DFT results

| Compound | Space group | Theory | Reflectance (450 nm) [%] | Reflectance (550 nm) [%] | Reflectance (633 nm) [%] | Reflectance (650 nm) [%] |
|---|---|---|---|---|---|---|
| MgNZr3 | #47 | DFT-r2SCAN | 52 | 56 | 58 | 58 |
| AgGa2Sc5 | #140 | DFT-r2SCAN | 36 | 43 | 57 | 59 |
| Nb6SnV | #200 | DFT-r2SCAN | 57 | 61 | 64 | 64 |
| Sc4Se5Y | #71 | DFT-r2SCAN | 8 | 40 | 62 | 64 |